Simulation summary

gaseous S2F2, name: disulfur difluoride by PBE0-D3(BJ)//ωB97X-D3(BJ) => vertical IP 10.84 eV, adiabatic ionization energy 10.19 eV
gaseous GaH2(OSiMe3), name: dihydrido(trimethylsiloxo)gallium by PBE0-D3(BJ)//ωB97X-D3(BJ) (remark: not checked against measurements) => vertical IP 9.53 eV, adiabatic ionization energy 8.77 eV, electron affinity (adiabatic) 0.46 eV, vertical electron detachment energy of the anion 1.47 eV
gaseous Zr(OtBu)4, name: tetrakis(tert-butoxo)zirconium by PBE0-D3(BJ)//ωB97X-D3(BJ) (remark: not checked against measurements) => vertical IP 8.59 eV, adiabatic ionization energy 8.31 eV
gaseous MnH2, name: manganese dihydride by r2SCAN-D4//ωB97X-D3(BJ) (remark: not checked against measurements) => vertical IP 9.49 eV, adiabatic IE with rearrangement upon ionization 8.40 eV, electron affinity (vertical) 0.51 eV, electron affinity (adiabatic) 0.52 eV, vertical electron detachment energy of the anion 0.51 eV
gaseous InMe(PH3), name: methyl(phosphine)indium by B2GP-PLYP-D3(BJ)//ωB97X-D3(BJ) (remark: not checked against measurements) => vertical IP 7.10 eV, adiabatic ionization energy 6.78 eV
gaseous AlH2(iPr), name: dihydrido(isopropyl)aluminium by PBE0-D3(BJ)//ωB97X-D3(BJ) => vertical IP 9.16 eV, adiabatic ionization energy 8.22 eV
gaseous RuCl3(OH), name: trichloro(hydroxo)ruthenium by PBE0-D3(BJ)//ωB97X-D3(BJ) (remark: not checked against measurements) => vertical IP 9.41 eV, adiabatic ionization energy 9.28 eV, electron affinity (vertical) 2.59 eV, electron affinity (adiabatic) 3.86 eV, vertical electron detachment energy of the anion 4.24 eV
gaseous IrHF3, name: trifluorohydridoiridium by ωB97M-V//ωB97X-D3(BJ) (remark: not checked against measurements; spin-contaminated) => vertical IP 10.96 eV
gaseous AlMe2Cl, name: chlorodimethylaluminium (DMAC) by PBE0-D3(BJ)//ωB97X-D3(BJ) => vertical IP 9.86 eV, adiabatic ionization energy 9.35 eV
gaseous Ni(MeCp)(OH), name: hydroxo(methylcyclopentadienyl)nickel by ωB97M-V//ωB97X-D3(BJ) (remark: not checked against measurements; spin-contaminated) => vertical IP 8.12 eV, adiabatic ionization energy 7.85 eV
gaseous Hf(tBu)Cl3, name: (tert-butyl)trichlorohafnium by r2SCAN-D4//ωB97X-D3(BJ) (remark: not checked against measurements) => vertical IP 8.70 eV, adiabatic ionization energy 7.93 eV, electron affinity (vertical) 0.19 eV, electron affinity (adiabatic) 0.73 eV, vertical electron detachment energy of the anion 1.79 eV
gaseous MoCp2, name: bis(cyclopentadienyl)molybdenum by ωB97M-V//ωB97X-D3(BJ) => vertical IP 5.93 eV, adiabatic ionization energy 5.86 eV
gaseous WOCl3, name: trichlorooxotungsten by B2GP-PLYP-D3(BJ)//ωB97X-D3(BJ) (remark: not checked against measurements) => vertical IP 8.19 eV, adiabatic ionization energy 7.84 eV, electron affinity (vertical) 1.83 eV, electron affinity (adiabatic) 2.27 eV, vertical electron detachment energy of the anion 2.71 eV
gaseous SiCl3(NEt2), name: trichloro(diethylamino)silane by ωB97M-V//ωB97X-D3(BJ) (remark: not checked against measurements) => vertical IP 8.90 eV, adiabatic ionization energy 8.37 eV, electron affinity (adiabatic) 0.17 eV, vertical electron detachment energy of the anion 2.30 eV
gaseous SeHCl, name: chlorohydridoselenium by B2GP-PLYP-D3(BJ)//ωB97X-D3(BJ) (remark: not checked against measurements) => vertical IP 9.48 eV, adiabatic ionization energy 9.41 eV, electron affinity (vertical) 0.34 eV, vertical electron detachment energy of the anion 3.03 eV
gaseous HNO, name: nitroxyl by ωB97M-V//ωB97X-D3(BJ) (remark: not checked against measurements) => vertical IP 10.50 eV, adiabatic ionization energy 10.11 eV, electron affinity (adiabatic) 0.39 eV, vertical electron detachment energy of the anion 0.83 eV